Relaxed structures from a DFT study of interstitial Cu at the In core of the Lomer edge dislocation in InP (F-43m)

They can include metastable forms and reference structures, such as a clean host or a free molecule. Learned potentials proposed many of the starting structures, and made any amorphous part.

The defect in the dipole's cell (CuIn280P280, charge -1), relaxed in r2SCAN:
561
Lattice="20.6708 -20.9767 -2.0937 20.6722 20.9767 2.0832 0 0 16.707" pbc="T T T"
In 20.701 -18.765 -0.004
P 22.859 -17.261 -0.005
P 18.736 -17.202 -0.003
In 21.266 -12.772 -0.004
In 25.398 -12.811 -0.005
In 17.207 -12.658 -0.004
In 13.128 -12.461 -0.001
P 27.551 -11.361 -0.006
P 23.349 -11.264 -0.004
P 19.277 -11.205 -0.004
P 11.018 -11.107 -0.001
P 15.229 -11.107 -0.002
In 8.928 -6.938 0
In 13.093 -6.946 -0.001
In 17.181 -6.801 -0.002
In 21.205 -6.746 -0.004
In 25.365 -6.74 -0.005
In 29.591 -6.666 -0.006
In 33.791 -6.665 -0.006
P 11.014 -5.562 -0.001
P 6.92 -5.446 0
P 15.066 -5.373 -0.002
P 19.126 -5.219 -0.003
P 23.236 -5.228 -0.004
P 27.418 -5.182 -0.004
P 35.962 -5.181 -0.008
P 31.69 -5.079 -0.006
Cu 13.512 -3.466 -0.001
In 9.556 -1.272 0
In 12.279 -1.043 0
In 5.696 -0.85 0.001
In 16.306 -0.865 -0.002
In 1.556 -0.768 0.002
In 20.476 -0.765 -0.003
In 24.688 -0.737 -0.003
In 28.952 -0.656 -0.006
In 34.431 -0.657 -0.006
In 38.693 -0.737 -0.009
P 20.23 -20.208 2.084
In 23.123 -15.787 2.083
In 19.01 -15.742 2.085
P 25.28 -14.32 2.082
P 21.114 -14.246 2.084
P 17.114 -14.087 2.085
In 19.29 -9.751 2.077
In 23.369 -9.762 2.084
In 27.551 -9.809 2.082
In 11.013 -9.706 2.086
In 15.219 -9.709 2.087
P 8.916 -8.334 2.092
P 13.119 -8.34 2.088
P 25.453 -8.261 2.083
P 17.256 -8.243 2.075
P 21.311 -8.223 2.084
P 29.616 -8.223 2.082
In 11.003 -4.165 2.103
In 7.033 -4.035 2.091
In 18.923 -3.766 2.094
In 23.026 -3.742 2.085
In 27.273 -3.665 2.084
In 36.113 -3.664 2.081
In 31.693 -3.521 2.082
P 9.063 -2.612 2.095
P 12.965 -2.598 2.068
P 5.245 -2.284 2.091
P 16.813 -2.27 2.102
P 20.891 -2.215 2.087
P 25.048 -2.208 2.085
P 38.337 -2.209 2.08
P 29.362 -2.114 2.082
P 34.021 -2.115 2.083
In 8.505 2.007 2.09
In 13.537 2.037 2.094
In 4.21 2.182 2.091
In 17.83 2.181 2.083
In 22.012 2.214 2.086
In 37.296 2.249 2.081
In 26.089 2.252 2.085
In 29.913 2.748 2.086
In 33.468 2.745 2.08
P 11.022 3.205 2.087
P 6.461 3.606 2.088
P 15.588 3.617 2.088
P 19.852 3.713 2.085
P 23.976 3.777 2.085
P 27.806 4.067 2.086
P 35.575 4.064 2.08
P 31.692 4.463 2.083
In 8.944 8.004 2.088
In 13.097 8.007 2.088
In 17.314 8.169 2.088
In 21.444 8.204 2.086
In 25.502 8.324 2.086
In 29.578 8.516 2.083
P 11.02 9.596 2.088
P 15.16 9.618 2.088
P 19.362 9.713 2.086
P 23.429 9.771 2.086
P 27.481 9.873 2.084
In 25.509 14.134 2.084
In 17.345 14.238 2.087
In 21.5 14.231 2.086
P 19.47 15.748 2.086
P 23.58 15.743 2.085
In 15.05 -4.024 2.223
In 20.703 -18.765 4.172
P 22.861 -17.262 4.171
P 18.737 -17.202 4.173
In 21.265 -12.77 4.17
In 25.398 -12.812 4.171
In 17.209 -12.656 4.173
In 13.129 -12.459 4.175
P 27.552 -11.361 4.17
P 23.35 -11.265 4.172
P 19.277 -11.2 4.166
P 11.019 -11.104 4.176
P 15.231 -11.107 4.175
In 13.073 -6.952 4.183
In 8.935 -6.932 4.181
In 17.213 -6.854 4.184
In 21.214 -6.747 4.175
In 25.369 -6.74 4.172
In 29.592 -6.665 4.171
In 33.792 -6.665 4.171
P 11.015 -5.556 4.19
P 15.107 -5.489 4.235
P 6.924 -5.443 4.183
P 19.131 -5.234 4.178
P 23.242 -5.229 4.173
P 27.421 -5.181 4.172
P 35.963 -5.181 4.169
P 31.691 -5.079 4.171
In 9.625 -1.246 4.172
In 12.367 -1.183 4.193
In 1.562 -0.768 4.179
In 5.714 -0.849 4.179
In 16.335 -0.834 4.192
In 20.483 -0.763 4.177
In 24.691 -0.737 4.174
In 28.953 -0.656 4.171
In 34.432 -0.657 4.171
In 38.696 -0.737 4.168
P 7.934 0.61 4.176
P 14.116 0.616 4.168
P 3.751 0.737 4.178
P 18.297 0.746 4.177
P 22.486 0.771 4.175
P 26.69 0.838 4.172
P 36.696 0.837 4.17
P 30.574 1.37 4.174
P 32.807 1.367 4.168
In 11.021 4.803 4.179
In 6.656 5.101 4.177
In 15.387 5.108 4.179
In 19.588 5.189 4.174
In 23.703 5.237 4.173
In 27.693 5.498 4.174
In 35.688 5.494 4.168
In 31.691 5.813 4.171
P 8.921 6.435 4.176
P 13.121 6.437 4.176
P 17.434 6.66 4.177
P 21.596 6.73 4.173
P 25.596 6.893 4.174
P 29.587 7.128 4.172
P 33.796 7.128 4.171
In 11.02 11.162 4.176
In 15.16 11.17 4.177
In 19.34 11.216 4.175
In 23.41 11.217 4.175
In 27.488 11.272 4.174
P 17.256 12.716 4.175
P 25.438 12.716 4.175
P 13.093 12.754 4.177
P 21.395 12.752 4.175
In 19.69 17.235 4.175
In 23.804 17.206 4.174
P 21.829 18.755 4.174
P 20.23 -20.208 6.261
In 23.125 -15.788 6.258
In 19.011 -15.742 6.261
P 25.281 -14.321 6.259
P 21.116 -14.245 6.258
P 17.116 -14.087 6.26
In 19.305 -9.768 6.264
In 23.374 -9.764 6.261
In 27.553 -9.81 6.259
In 11.012 -9.71 6.269
In 15.221 -9.709 6.265
P 8.917 -8.334 6.269
P 13.117 -8.346 6.272
P 17.276 -8.27 6.27
P 25.457 -8.262 6.26
P 21.317 -8.227 6.262
P 29.618 -8.223 6.259
In 11.024 -4.133 6.27
In 7.054 -4.018 6.267
In 14.985 -4.011 6.285
In 18.908 -3.767 6.266
In 23.024 -3.741 6.262
In 27.272 -3.664 6.261
In 36.114 -3.664 6.258
In 31.694 -3.52 6.259
P 9.073 -2.587 6.269
P 12.971 -2.579 6.253
P 5.249 -2.283 6.267
P 16.795 -2.284 6.267
P 20.884 -2.221 6.263
P 25.047 -2.209 6.262
P 38.338 -2.208 6.257
P 29.362 -2.114 6.259
P 34.022 -2.115 6.259
In 8.507 2.006 6.266
In 13.535 2.01 6.267
In 4.212 2.181 6.267
In 17.833 2.189 6.266
In 22.012 2.214 6.264
In 37.297 2.249 6.257
In 26.089 2.251 6.261
In 29.914 2.748 6.262
In 33.468 2.745 6.256
P 11.023 3.2 6.264
P 6.462 3.604 6.264
P 15.581 3.606 6.262
P 19.855 3.718 6.265
P 23.977 3.777 6.262
P 27.807 4.066 6.262
P 35.576 4.063 6.256
P 31.692 4.463 6.259
In 8.944 8.003 6.265
In 13.097 8.006 6.265
In 17.314 8.168 6.266
In 21.444 8.204 6.262
In 25.503 8.324 6.263
In 29.58 8.518 6.26
P 11.02 9.595 6.265
P 15.16 9.617 6.265
P 19.362 9.713 6.263
P 23.429 9.771 6.263
P 27.481 9.872 6.262
In 25.513 14.137 6.264
In 17.346 14.238 6.264
In 21.502 14.232 6.263
P 19.471 15.748 6.264
P 23.582 15.743 6.263
In 20.703 -18.764 8.349
P 22.86 -17.259 8.348
In 21.273 -12.779 8.35
In 25.401 -12.812 8.347
In 17.21 -12.659 8.35
P 27.554 -11.361 8.347
P 23.353 -11.267 8.349
P 19.285 -11.214 8.349
In 21.212 -6.748 8.35
In 25.369 -6.74 8.348
In 29.593 -6.665 8.347
In 33.793 -6.665 8.348
P 23.242 -5.229 8.349
P 27.421 -5.182 8.349
P 35.964 -5.181 8.346
P 31.692 -5.079 8.348
In 28.954 -0.656 8.348
In 34.432 -0.656 8.348
In 38.696 -0.737 8.345
P 26.69 0.838 8.349
P 36.696 0.837 8.346
P 32.807 1.368 8.345
In 27.693 5.497 8.35
In 35.689 5.495 8.344
In 31.692 5.814 8.347
P 29.587 7.127 8.347
P 33.797 7.128 8.346
P 18.737 -17.201 8.351
In 13.13 -12.462 8.352
P 11.016 -11.113 8.353
P 15.231 -11.111 8.351
In 8.944 -6.923 8.354
In 13.089 -6.931 8.352
In 17.197 -6.838 8.351
P 11.021 -5.546 8.353
P 6.93 -5.437 8.354
P 15.108 -5.449 8.352
P 19.131 -5.235 8.351
In 9.65 -1.222 8.353
In 12.391 -1.226 8.353
In 1.563 -0.767 8.355
In 5.717 -0.847 8.354
In 16.324 -0.841 8.352
In 20.48 -0.765 8.35
In 24.691 -0.736 8.351
P 7.932 0.612 8.353
P 14.109 0.611 8.352
P 3.752 0.737 8.355
P 18.291 0.739 8.351
P 22.484 0.769 8.351
P 30.574 1.37 8.351
In 11.022 4.8 8.353
In 6.657 5.098 8.354
In 15.384 5.101 8.352
In 19.589 5.194 8.352
In 23.703 5.238 8.35
P 8.922 6.433 8.353
P 13.121 6.435 8.352
P 17.431 6.656 8.353
P 21.598 6.732 8.351
P 25.596 6.892 8.351
In 11.022 11.161 8.353
In 15.161 11.17 8.353
In 19.341 11.216 8.351
In 23.411 11.217 8.352
In 27.49 11.274 8.351
P 17.257 12.716 8.352
P 25.44 12.717 8.352
P 13.094 12.754 8.353
P 21.396 12.753 8.351
In 19.693 17.236 8.351
In 23.809 17.209 8.35
P 21.832 18.756 8.351
P 20.23 -20.208 10.438
In 23.124 -15.787 10.438
In 19.011 -15.742 10.439
P 25.28 -14.32 10.437
P 21.115 -14.245 10.442
P 17.116 -14.087 10.439
In 19.306 -9.768 10.435
In 23.374 -9.764 10.437
In 27.553 -9.81 10.435
In 11.012 -9.71 10.437
In 15.221 -9.709 10.438
P 8.917 -8.333 10.438
P 13.117 -8.346 10.433
P 17.276 -8.27 10.432
P 25.457 -8.262 10.437
P 21.317 -8.227 10.437
P 29.618 -8.223 10.435
In 11.024 -4.133 10.435
In 7.054 -4.018 10.441
In 14.985 -4.011 10.418
In 18.908 -3.767 10.435
In 23.024 -3.741 10.437
In 27.272 -3.664 10.437
In 36.114 -3.664 10.434
In 31.694 -3.52 10.436
P 9.073 -2.587 10.438
P 5.249 -2.283 10.442
P 16.795 -2.284 10.436
P 20.884 -2.221 10.438
P 25.047 -2.209 10.439
P 38.338 -2.208 10.433
P 29.362 -2.114 10.436
P 34.022 -2.115 10.436
In 8.507 2.006 10.44
In 13.535 2.01 10.438
In 4.211 2.182 10.443
In 17.833 2.189 10.435
In 22.012 2.214 10.439
In 26.09 2.252 10.438
In 37.297 2.251 10.434
In 29.914 2.749 10.439
In 33.469 2.746 10.433
P 11.023 3.2 10.442
P 6.462 3.605 10.444
P 15.581 3.606 10.441
P 19.855 3.718 10.439
P 23.977 3.777 10.438
P 27.807 4.067 10.439
P 35.576 4.065 10.433
P 31.693 4.464 10.436
In 8.946 8.003 10.441
In 13.098 8.006 10.44
In 17.314 8.168 10.44
In 21.443 8.204 10.44
In 25.502 8.323 10.439
In 29.576 8.512 10.437
P 11.021 9.595 10.441
P 15.16 9.617 10.441
P 19.362 9.712 10.439
P 23.429 9.77 10.44
P 27.48 9.87 10.438
In 25.52 14.142 10.438
In 17.347 14.239 10.44
In 21.504 14.233 10.439
P 19.473 15.749 10.44
P 23.584 15.744 10.438
P 12.971 -2.579 10.452
In 20.702 -18.765 12.526
P 22.859 -17.261 12.526
P 18.736 -17.202 12.528
In 21.265 -12.77 12.53
In 25.398 -12.811 12.525
In 17.209 -12.656 12.527
In 13.129 -12.459 12.53
P 27.552 -11.361 12.524
P 23.349 -11.264 12.527
P 19.277 -11.2 12.533
P 11.019 -11.104 12.53
P 15.231 -11.107 12.528
In 13.073 -6.952 12.521
In 8.935 -6.932 12.526
In 17.213 -6.854 12.518
In 21.214 -6.747 12.525
In 25.369 -6.74 12.525
In 29.592 -6.666 12.524
In 33.792 -6.665 12.524
P 11.015 -5.556 12.515
P 15.107 -5.489 12.468
P 6.924 -5.443 12.526
P 19.131 -5.234 12.524
P 23.242 -5.229 12.525
P 27.421 -5.181 12.526
P 35.963 -5.181 12.523
P 31.691 -5.079 12.524
In 9.625 -1.246 12.534
In 12.368 -1.183 12.513
In 1.562 -0.767 12.532
In 5.713 -0.848 12.529
In 16.335 -0.834 12.511
In 20.483 -0.763 12.523
In 24.691 -0.736 12.527
In 28.953 -0.656 12.524
In 34.432 -0.656 12.524
In 38.696 -0.737 12.521
P 7.934 0.61 12.531
P 14.116 0.617 12.537
P 3.751 0.738 12.532
P 18.297 0.746 12.524
P 22.486 0.771 12.527
P 26.69 0.838 12.526
P 36.696 0.838 12.523
P 30.574 1.37 12.527
P 32.807 1.368 12.522
In 11.021 4.803 12.527
In 6.656 5.101 12.53
In 15.387 5.108 12.525
In 19.588 5.189 12.53
In 23.702 5.237 12.527
In 27.692 5.497 12.528
In 35.689 5.495 12.523
In 31.692 5.814 12.525
P 8.921 6.435 12.53
P 13.121 6.437 12.529
P 17.434 6.66 12.529
P 21.596 6.729 12.528
P 25.595 6.892 12.528
P 29.586 7.127 12.527
P 33.797 7.128 12.525
In 11.022 11.162 12.529
In 15.161 11.17 12.53
In 19.341 11.216 12.527
In 23.411 11.218 12.527
In 27.49 11.274 12.524
P 17.257 12.716 12.528
P 25.44 12.717 12.524
P 13.094 12.754 12.53
P 21.396 12.753 12.527
In 19.693 17.236 12.528
In 23.809 17.208 12.526
P 21.832 18.756 12.527
In 15.05 -4.024 14.48
P 20.226 -20.208 14.615
In 23.124 -15.787 14.614
In 19.01 -15.742 14.616
P 25.28 -14.32 14.613
P 21.114 -14.246 14.616
P 17.114 -14.087 14.615
In 19.289 -9.751 14.622
In 23.369 -9.762 14.615
In 27.551 -9.809 14.612
In 11.013 -9.706 14.62
In 15.219 -9.709 14.616
P 8.916 -8.334 14.616
P 13.119 -8.339 14.616
P 25.453 -8.261 14.614
P 17.256 -8.243 14.627
P 21.311 -8.223 14.615
P 29.616 -8.223 14.612
In 11.003 -4.165 14.603
In 7.032 -4.034 14.617
In 18.923 -3.766 14.608
In 23.026 -3.742 14.613
In 27.273 -3.664 14.614
In 36.113 -3.664 14.611
In 31.693 -3.521 14.613
P 9.063 -2.612 14.611
P 12.965 -2.598 14.637
P 5.244 -2.284 14.617
P 16.813 -2.27 14.602
P 20.891 -2.215 14.614
P 25.048 -2.208 14.616
P 38.337 -2.208 14.61
P 29.362 -2.114 14.613
P 34.022 -2.115 14.613
In 8.505 2.007 14.617
In 13.537 2.037 14.611
In 4.21 2.182 14.619
In 17.83 2.181 14.618
In 22.012 2.213 14.616
In 37.296 2.249 14.611
In 26.088 2.251 14.615
In 29.913 2.748 14.616
In 33.468 2.745 14.61
P 11.022 3.205 14.618
P 6.461 3.606 14.62
P 15.588 3.617 14.616
P 19.852 3.713 14.62
P 23.976 3.776 14.615
P 27.806 4.066 14.616
P 35.575 4.063 14.61
P 31.692 4.463 14.613
In 8.945 8.004 14.618
In 13.098 8.007 14.617
In 17.315 8.169 14.617
In 21.444 8.204 14.616
In 25.503 8.324 14.616
In 29.58 8.518 14.614
P 11.02 9.596 14.618
P 15.16 9.618 14.618
P 19.362 9.713 14.616
P 23.43 9.771 14.615
P 27.481 9.872 14.613
In 25.513 14.137 14.613
In 17.345 14.238 14.617
In 21.502 14.232 14.616
P 19.471 15.749 14.616
P 23.582 15.743 14.614
P 7.913 0.618 16.707
P 14.123 0.643 16.706
P 3.741 0.741 16.709
P 18.273 0.723 16.704
P 22.48 0.769 16.705
P 26.688 0.838 16.703
P 36.694 0.837 16.7
P 30.573 1.37 16.704
P 32.806 1.367 16.699
In 11.022 4.806 16.707
In 6.656 5.101 16.708
In 15.387 5.11 16.705
In 19.589 5.191 16.706
In 23.703 5.238 16.704
In 27.693 5.497 16.704
In 35.688 5.494 16.698
In 31.691 5.814 16.701
P 8.921 6.436 16.707
P 13.121 6.439 16.706
P 17.435 6.661 16.706
P 21.597 6.731 16.704
P 25.596 6.893 16.704
P 29.587 7.128 16.702
P 33.796 7.128 16.7
In 11.02 11.162 16.706
In 15.16 11.17 16.707
In 19.34 11.216 16.705
In 23.41 11.216 16.704
In 27.488 11.272 16.701
P 17.256 12.716 16.705
P 25.438 12.716 16.701
P 13.093 12.754 16.707
P 21.395 12.752 16.704
In 19.69 17.235 16.705
In 23.803 17.206 16.702
P 21.829 18.755 16.703
